## FeMn₃ in No. 123
r2SCAN meta-GGA results
mean atoms-in-molecules (AIM) charge on Mn: 0.12 e
mean atoms-in-molecules (AIM) charge on Fe: -0.36 e